DFT results

SnSSe, sheet
functional: GGA-PBE
electron effective mass: 0.35 m_e

eta-AuSn4 (Ccce)
functional: GGA-PBE
density of states within about 0.2 eV of the Fermi level: 0.449 states/eV per atom

SnSi3O8 (Cmmm), -0.8% uniaxial strain along [001]
functional: DFT-LDA
longest distance from Sn to its first shell of neighbours: 2.003 Å
mean transverse strain: 0.251 %

cubic perovskite cesium cadmium fluoride (No. 221)
functional: PBE+D3
remark: doubtful
hole mass (harmonic mean over directions): 1.162 m_e

Mg₂MoN₂Cl (No. 187)
functional: GGA-PBEsol
lattice constant a: 3.061 Å
lattice constant c: 9.637 Å
density: 4.418 g/cm³
mean distance to the nearest neighbour: 2.168 Å

SnSi₇C₈ (No. 156), -1.2% biaxial strain in the (0001) plane
functional: HSEsol
theoretical smallest direct gap: 3.290 eV

FeNiB (No. 69), -1.5% uniaxial strain along [001]
functional: LDA (VWN)
density of states within about 0.2 eV of the Fermi level: 0.981 states/eV per atom
spin polarisation near the Fermi level: -19.41 %
largest spin moment on one atom: 1.198 μB

HfSSe (No. 156), -4.5% uniaxial strain along [0001], other dimensions held
functional: HSE06@PBE
theoretical smallest direct gap: 2.310 eV

Sr₂TiZrO₆ (No. 87)
functional: GGA-PBE
remark: doubtful
electron effective mass: 0.78 m_e

Ba₄SrZr₅O₁₅ (No. 65), +1.5% biaxial strain in the (001) plane
functional: GGA-PBE
electron effective mass: 0.53 m_e

Sn2GeSi (R3m), -3% uniaxial strain along [0001]
functional: GGA-PBE
theoretical band gap: 0.00 eV

Ba₂RuTaO₆ (No. 225)
functional: MACE-MPA-0 (machine-learned potential)
bulk modulus: 162 GPa